MoRh<sub>2</sub>Cu (#10) by r2SCAN -> formation energy -0.16 eV/atom
HfVFe (#74) by r²SCAN+rVV10 -> formation energy -0.17 eV/atom
Sc2GaN3 (Imm2) by r2SCAN -> formation energy -1.41 eV/atom
MgSn<sub>3</sub>As<sub>2</sub>Br<sub>2</sub> (#166) by r²SCAN+rVV10 -> formation energy -0.58 eV/atom
Sc<sub>3</sub>InSe<sub>4</sub> (#6) by r²SCAN+rVV10 -> formation energy -1.64 eV/atom
BaCu<sub>2</sub>Ni<sub>2</sub>F<sub>12</sub> (#201) by r²SCAN+U -> formation energy -2.33 eV/atom
InAlNbSe<sub>5</sub> (#7) by r²SCAN+rVV10 -> formation energy -0.87 eV/atom
Be<sub>2</sub>InSi<sub>2</sub>N<sub>5</sub> (#5) by r2SCAN -> formation energy -1.03 eV/atom
Ba<sub>2</sub>GeO<sub>3</sub> (#62) by r2SCAN -> formation energy -2.53 eV/atom
Al<sub>2</sub>GeSb<sub>2</sub> (#44) by r²SCAN+rVV10 -> formation energy -0.14 eV/atom
CuFeO(OH)2F (P1) by r²SCAN+U+rVV10 -> formation energy -1.40 eV/atom
Mg3Mn2Ge2Te7 (P3m1) by r2SCAN -> formation energy -0.59 eV/atom
CuBe<sub>4</sub>O<sub>5</sub> (#131) by r²SCAN+U -> formation energy -2.58 eV/atom
W<sub>4</sub>MnSi<sub>2</sub> (#11) by r2SCAN -> formation energy -0.12 eV/atom
MgCrC<sub>2</sub>O<sub>6</sub> (#15) by r²SCAN+U+rVV10 -> formation energy -1.92 eV/atom
Cd<sub>2</sub>BeO<sub>3</sub> (#29) by r2SCAN -> formation energy -1.78 eV/atom
MgHf<sub>2</sub>Ta<sub>2</sub>N<sub>6</sub>H<sub>2</sub> (#166) by r2SCAN -> formation energy -1.32 eV/atom
ZrMoO4 (P21/c) by r2SCAN -> formation energy -2.89 eV/atom
AgTiVO<sub>5</sub> (#2) by r2SCAN -> formation energy -2.37 eV/atom
rutile (titania) by r²SCAN+U -> formation energy -3.29 eV/atom; vs lab value: formation enthalpy = -945 kJ/mol (rutile, 298.15 K)
Ta4CuC (Cm) by r2SCAN -> formation energy -0.30 eV/atom
CrRu<sub>2</sub>Rh<sub>2</sub> (#63) by r2SCAN -> formation energy -0.06 eV/atom
GaTiAsO<sub>6</sub> (#102) by r²SCAN+rVV10 -> formation energy -2.25 eV/atom
Nb<sub>2</sub>VO<sub>6</sub> (#60) by r²SCAN+U -> formation energy -2.88 eV/atom
AuScTe<sub>3</sub> (#194) by r²SCAN+rVV10 -> formation energy -0.46 eV/atom
CuRuO5 (P2/m) by r²SCAN+rVV10 -> formation energy -0.76 eV/atom
Pt<sub>4</sub>Si (#65) by r2SCAN -> formation energy -0.47 eV/atom
Pr2PtGeRu2O12 (P312, no. 149) by r²SCAN+rVV10 -> formation energy -1.92 eV/atom
Rh2OS2 (C2/c) by r²SCAN+rVV10 -> formation energy -0.69 eV/atom
Mg<sub>3</sub>ZnS<sub>4</sub> (#215) by r2SCAN -> formation energy -1.47 eV/atom
VO2 (Fd-3m) by HSE06 -> formation energy -2.51 eV/atom; vs lab value: VO2 (monoclinic, P21/c): formation enthalpy = -718 kJ/mol (298 K)
NO2 (P21) by rev-vdW-DF2 -> formation energy -0.20 eV/atom